Computed values

Task: estimate the r²SCAN+D3(BJ) result for N₂S₃O (Cc, no. 9) (under 2 GPa pressure).
Answer: largest N–ligand distance in the first coordination shell 1.631 Å and ΔV/V_0 -10.89 %

Q: What does DFT (r2SCAN) give for ScGaAlN₃ (Imm2, no. 44) ((001) in-plane biaxial strain of -2%)?
A: The largest N–ligand distance in the first coordination shell is 2.193 Å and the lattice strain Δd/d_0 of the (001) planes is 0.940 %.

Task: estimate the DFT (r2SCAN) result for ScAl3N4 (Amm2).
Answer: largest N–ligand distance in the first coordination shell 2.062 Å

Task: estimate the DFT-PBEsol result for Sc₂AlN₃ (Immm, no. 71).
Answer: largest N–ligand distance in the first coordination shell 2.229 Å